Computed values

## rhombohedral NbLiO₃ (space group No. 161), (11-20)-oriented surface, t_film = 10.1 Å
DFT-LDA results
calculated energy band gap: 3.1 eV
experiment: bulk NbLiO3 (R3c): optical gap 3.81 eV (powder, direct allowed Tauc fit, UV-Visible Tauc plot)